Computed values

- Hf2Ta2Te3SSe4 (Cm): PET-MAD-S 1.6 (machine-learned potential) (remark: doubtful: it includes the strain energy of another functional's geometry) ΔH_mix relative to HfTaS2Se2 (P2/m) and HfTaTe2Se2 (P2/m) 2.069 meV per atom